First-principles data

## (11-20)-oriented 2H delafossite CuInO2 surface, 5.0 Å slab
GGA-PBEsol results
ionization potential: 4.66 eV

## HfO2 in Pca21, (010) surface, 15.1 Å film
GGA-PBE results
ionization potential: 7.04 eV

## (11-20)-oriented K4ZnP2 surface in R-3m, 14.2 Å slab
PW91 results
ionization potential: 2.79 eV

## In3P2As in P3m1, (11-20) surface, 6.3 Å film
GGA-PBEsol results
ionization potential: 5.11 eV

## MoW2S3Te3, atomically thin sheet
r²SCAN results
remark: doubtful
ionization potential: 5.92 eV

## 2H-CdI2, atomically thin sheet, 2L
optB88-vdW results
ionization potential: 6.47 eV

## InSe in R3m, atomically thin sheet, 2L
PBE+D3 results
ionization potential: 5.61 eV

## (11-20)-oriented rhombohedral Al4C3 surface, 8.3 Å slab
r²SCAN results
ionization potential: 4.86 eV

## (11-20)-oriented In4AlP3As2 surface in R3m, 4.1 Å slab
GGA-PBE results
ionization potential: 5.24 eV

## (010)-oriented InGa4AlN6 surface in Cm, 4.9 Å slab
r²SCAN results
ionization potential: 5.89 eV

## In6TeSe3S2, atomically thin sheet
HSE06@PBE results
remark: doubtful
ionization potential: 6.56 eV

## InGaNAs in R3m, (11-20) surface, 3.6 Å film
GGA-PBEsol results
ionization potential: 5.25 eV

## tetradymite-type Sb2SeTe2 in R-3m, atomically thin sheet, layer count 1
HSEsol results
ionization potential: 5.22 eV

## AlGa2N3 in Fmm2, sheet, 3 layers
rVV10 results
ionization potential: 5.58 eV

## Sb2SeS2, sheet
GGA-PBE results
remark: doubtful
ionization potential: 5.27 eV

## Ga2TeSe in R3m, sheet, 4 layers
LDA results
remark: doubtful
ionization potential: 4.45 eV

## Mo4Te5Se3, atomically thin sheet
r²SCAN results
remark: doubtful
ionization potential: 5.24 eV

## (010)-oriented RbTlTe surface in Pnma, 5.1 Å slab
r²SCAN+D3(BJ) results
ionization potential: 2.92 eV

## (110)-oriented zinc-blende GaN surface in F-43m, 6.4 Å slab
r²SCAN results
ionization potential: 5.96 eV
lab value: GaN (P63mc): ionisation energy 7.5 eV (p-type; sum of electron affinity and band gap)

## W2S3Te in Pmn21, atomically thin sheet, 2L
HSE06@PBE results
remark: doubtful
ionization potential: 5.95 eV

## MgHgO2 in P3m1, (11-20) surface, 10.1 Å film
GGA-PBE results
ionization potential: 5.97 eV

## (11-20)-oriented wurtzite CdTe surface, 9.2 Å slab
HSE06@PBE results
ionization potential: 5.82 eV
lab value: CdTe (F-43m): ionisation energy 5.78 eV

## GaP, (110) slab, thickness of about 8 Å, with substitution of the outermost P by As
LDA results
ionization potential: 5.20 eV

## pilsenite (Bi4Te3) in R-3m, (11-20) surface, 8.9 Å film
GGA-PBEsol results
ionization potential: 4.18 eV